Calculated properties

At the DFT-r2SCAN level, interstitial hydrogen close to the interface of o-Hf₀.₅Zr₀.₅O₂(100) with amorphous SiO₂ (z = 2.8 Å into a-SiO₂ (z = 0 at interface 2), nearest bonded atoms 1 O at q = +1, 1 Si and 1 Zr at q = -1) (remark: one site in one model; shallow levels aren't counted; its depth differs with its charge) shows a q_stable at EF = E_VBM of orthorhombic Hf₀.₅Zr₀.₅O₂ of 1 e and a lowest-formation-energy charge state at the CBM of orthorhombic Hf₀.₅Zr₀.₅O₂ of -1 e.